Calculated properties

[DD-PBE0 on HSE06 geometries] monoclinic HfO2, Ca substituting for Hf complexed with W substituting for Hf (Ca_Hf–W_Hf), charge -1, spin 1/2, about C1 symmetry, nucleus: Hf with 7 O at 2.03 to 2.33 Å, 3.4 Å from the atom with the most spin (remark: hardly checked against measurements for such a metal; the isotropic part lacks core polarization): isotropic ¹⁷⁷Hf hyperfine coupling a = 6.61 MHz, axial ¹⁷⁷Hf hyperfine coupling b (A∥ = a + 2b) = 0.78 MHz